{"formula": "Ga2O3 in the amorphous state", "case": "Ga atom (bonded to 4 O; 2.68 Å from the defect) at interstitial H (charge +1; as a hydroxyl; nearest metals Ga at 2.5 Å, Ga at 2.5 Å, Ga at 2.7 Å, Ga at 2.9 Å and Ga at 3.1 Å)", "xc": "HSE06 on r²SCAN geometries", "remark": "such values missed their lab check; a learned potential made the glass", "quadrupole coupling C_Q of ⁷¹Ga [MHz]": -19.3}
{"formula": "amorphous oxide of Ga and Zn in the atomic ratio 5:1", "case": "Ga atom (bonded to 4 O; to 5 O without the defect; 2.71 Å from the defect) at interstitial H (charge -1; as H on metal; nearest metals Ga at 1.6 Å, Ga at 2.6 Å, Ga at 2.7 Å, Ga at 2.8 Å and Zn at 2.9 Å)", "xc": "LAK on r²SCAN geometries", "remark": "such values missed their lab check; a learned potential made the glass; usually not the lowest form at this charge", "quadrupole coupling C_Q of ⁷¹Ga [MHz]": 20.1}
{"formula": "amorphous oxide of Ga and Zn in the atomic ratio 1:1", "case": "Ga atom (bonded to 4 O at 1.80 to 1.89 Å), quenched sample no. 6, free of defects", "xc": "HSE06 on r²SCAN geometries", "remark": "such values missed their lab check; a learned potential made the glass", "quadrupole coupling C_Q of ⁷¹Ga [MHz]": 9.5}
{"formula": "amorphous oxide of In and Ga in the atomic ratio 1:2", "case": "Ga atom (bonded to 6 O at 1.91 to 2.15 Å), quenched sample no. 7, free of defects", "xc": "HSE06 on r²SCAN geometries", "remark": "such values missed their lab check; a learned potential made the glass", "quadrupole coupling C_Q of ⁷¹Ga [MHz]": 19.8}
{"formula": "amorphous In-Ga oxide (In:Ga = 1:5)", "case": "Ga atom (bonded to 4 O; 3.68 Å from the defect) at an O vacancy holding two H (charge 0; as two H on metals; the missing O was bonded to 3 Ga; nearest metals Ga at 1.9 Å, Ga at 1.9 Å, Ga at 2.1 Å, Ga at 3.1 Å and Ga at 3.6 Å)", "xc": "HSE06 on r²SCAN geometries", "remark": "such values missed their lab check; a learned potential made the glass", "quadrupole coupling C_Q of ⁷¹Ga [MHz]": 29.1}
{"formula": "amorphous phase of In-Ga-Zn-O with 1:4:1 cation stoichiometry", "case": "Ga atom (bonded to 5 O; 3.90 Å from the defect) at an O vacancy (charge 0; the missing O was bonded to 1 In, 2 Ga and 1 Zn; nearest metals Ga at 1.5 Å, Zn at 1.8 Å, In at 2.3 Å, Ga at 2.8 Å and Zn at 3.1 Å)", "xc": "r²SCAN", "remark": "such values missed their lab check; a learned potential made the glass", "quadrupole coupling C_Q of ⁷¹Ga [MHz]": -21.2, "field-gradient asymmetry η": 0.69}
{"formula": "amorphous oxide of Ga and Zn in the atomic ratio 2:1", "case": "Ga atom (with a share of the trapped electrons; neighbours O at 1.87, 1.89 and 1.90 Å; nearest metal Ga at 2.63 Å; 1.45 Å from the defect) at an O vacancy (charge 0; the missing O was bonded to 3 Ga; nearest metals Ga at 1.4 Å, Ga at 1.6 Å, Ga at 2.0 Å, Zn at 3.4 Å and Ga at 3.5 Å)", "xc": "HSE06 on r²SCAN geometries", "remark": "such values missed their lab check; a learned potential made the glass; the sign means little, as η is near 1", "quadrupole coupling C_Q of ⁷¹Ga [MHz]": -14.0, "field-gradient asymmetry η": 0.90}
{"formula": "amorphous In-Ga-Zn oxide (In:Ga:Zn = 2:3:1)", "case": "Ga atom (with a share of the trapped electrons; neighbours O at 1.90, 1.96 and 2.01 Å; nearest metal Ga at 2.62 Å; 1.43 Å from the defect) at an O vacancy with one H 2.9 Å away (charge -1; as H on metal; the missing O was bonded to 1 In and 2 Ga; the metals nearest to the vacant site are Ga at 1.4 Å, Ga at 1.6 Å, In at 2.2 Å, Ga at 2.8 Å and Ga at 3.5 Å)", "xc": "r²SCAN", "remark": "such values missed their lab check; a learned potential made the glass; metals trap two of the electrons, and in HSE06 such forms are almost never as stable as charge +1", "quadrupole coupling C_Q of ⁷¹Ga [MHz]": -22.9, "field-gradient asymmetry η": 0.24}
{"formula": "amorphous oxide of Ga and Zn in the atomic ratio 1:2", "case": "Ga atom (bonded to 4 O; 3.45 Å from the defect) at an O vacancy holding two H (charge +2; as one H on metal and a hydroxyl; the missing O was bonded to 1 Ga and 3 Zn; nearest metals Ga at 1.7 Å, Zn at 2.1 Å, Zn at 2.3 Å, Zn at 2.9 Å and Ga at 3.4 Å)", "xc": "r²SCAN", "remark": "such values missed their lab check; a learned potential made the glass", "quadrupole coupling C_Q of ⁷¹Ga [MHz]": 16.1, "field-gradient asymmetry η": 0.18}